Calculated properties

[r²SCAN+SOC] orthorhombic Y2NiGe6 in Amm2, #38, (010) surface plane, 5.9 Å film (remark: doubtful: it includes the strain energy of another functional's geometry): surface energy = 1.16 J/m2
[r²SCAN+D3(BJ)-ATM] cubic CaCu3Sn4O12 in Im-3, #204: theoretical maximum bandgap in the neighbourhood of the Fermi energy = 1.739 eV, theoretical energy separation between the highest filled and lowest empty states = 1.739 eV
[rVV10] rhombohedral Sc2Sb2S3Se3 in R3m, #160: theoretical maximum bandgap in the neighbourhood of the Fermi energy = 1.257 eV, theoretical energy separation between the highest filled and lowest empty states = 1.257 eV
[DFT (PBEsol)] triclinic TiVWFe5Co4 in P1, #1: average distance d_avg from Fe to the 12 nearest atoms = 2.495 Å
[r2SCAN meta-GGA] hexagonal Sr4Zn2AlSi5 in P-6m2, #187, Ga substituting for Zn (Ga_{Zn}), 1 in 6 (remark: doubtful: the cells may differ in a second way, such as a distortion that only some of them made, so their differences needn't come from the stated change): substitution energy E_sub = -0.35 eV
[SevenNet-0 (machine-learned potential)] hexagonal Hf5TiN6 in P-6m2, #187, Bi substituting for Hf (Bi_{Hf}) (site 3 of 3), 1 in 20: substitution energy E_sub = 7.05 eV
[MACE-MPA-0 (machine-learned potential)] tetragonal CoPdNi4 in P4mm, #99: modulus of rigidity (Hill average) = 94.25 GPa, Young's modulus (Voigt–Reuss–Hill average) = 245.1 GPa, elastic modulus C11 = 340.1 GPa, elastic modulus C12 = 106.2 GPa, elastic modulus C13 = 169.3 GPa, elastic modulus C33 = 270.6 GPa
[r2SCAN meta-GGA] tetragonal Ca2Ni3As4 in P4mm, #99, P substituting for As (P_{As}) (5-fold site), 1 in 16: density of states within about 0.4 eV of the Fermi energy = 0.516 states/eV per atom
[r²SCAN+D3(BJ)] TiBr2I in Amm2, neutral Br vacancy (site 2 of 3), 32-atom cell: average outward breathing displacement of the defect's nearest neighbours = 0.496 Å, largest displacement of a host atom = 0.537 Å
[r2SCAN meta-GGA] tetragonal Sc4TiAs5 in I4/m, #87: volume = 19.7 Å3/atom
[r²SCAN+D3(BJ)] monoclinic In3Al3P5Sb in Cm, #8, neutral P monovacancy (V_{P}) (site 1 of 5), 36-atom cell, from the pure elements: ΔEf = 4.31 eV
[WC] L12 TiIr3: density of states within about 0.4 eV of the Fermi energy = 0.703 states/eV per atom
[HSE06 hybrid DFT] Y2ScAlN4 in C2/m, Sr substituting for Y, 1 in 8: theoretical maximum bandgap in the neighbourhood of the Fermi energy = 1.542 eV, theoretical energy separation between the highest filled and lowest empty states = 0.000 eV
[r2SCAN meta-GGA] orthorhombic Nb5Te in Cmmm, #65, (010) surface plane, 13.7 Å film: average nearest-neighbor distance = 2.861 Å, distance between the top and bottom atomic planes of the slab = 11.47 Å, shortest interatomic contact = 2.809 Å
[DFT (PBEsol)] BaPt4Al6 in P-6m2, neutral Pt vacancy (8-fold site), 33-atom cell: density of states within about 0.4 eV of the Fermi energy = 0.378 states/eV per atom
[HSE06 hybrid DFT] tetragonal Ni3Ga2Al in P4/mmm, #123, (110) surface plane, 4.0 Å film (remark: doubtful: it includes the strain energy of another functional's geometry): surface energy = 1.47 J/m2
[HSE06+D3(BJ)] monoclinic ScHfTe4 in P2/m, #10, Zr substituting for Hf (Zr_{Hf}), 1 in 4: density of states within about 0.4 eV of the Fermi energy = 0.296 states/eV per atom
[SevenNet-l3i5 (machine-learned potential)] Sr2SnS3 in C2/c: formation enthalpy = -1.55 eV atom⁻¹
[BEEF-vdW] rock-salt baria: theoretical maximum bandgap in the neighbourhood of the Fermi energy = 2.209 eV, theoretical energy separation between the highest filled and lowest empty states = 2.209 eV [measured: band gap 3.8 eV]
[r2SCAN meta-GGA] Ba4LaSn3O12 in Im-3m, Bi substituting for Sn, 1 in 6: density of states within about 0.4 eV of the Fermi energy = 0.550 states/eV per atom
[EAM (force field)] orthorhombic TaCo6Al5 in Cmmm, #65, (010) surface plane, 12.2 Å film: surface energy = 1.08 J/m2
[PET-OMat-S (machine-learned potential)] Hf3Zr3AuSb2 in P31m, As substituting for Sb, 1 in 6: substitution energy E_sub = -0.56 eV
[PET-MAD-S 1.6 (machine-learned potential)] tetragonal InGa3P4 in P-4m2, #115, neutral P antisite on the In site (P_{In}), 32-atom cell, from the pure elements: ΔEf = 2.24 eV
[PBEsol+DMFT] tetragonal KLaFe2O6 in P4/mmm, #123, Zn substituting for Fe (Zn_{Fe}), 1 in 8: largest long-lived d-shell local moment in the paramagnetic state = 3.881 μ_B, largest instantaneous d-shell magnetic moment = 4.024 μ_B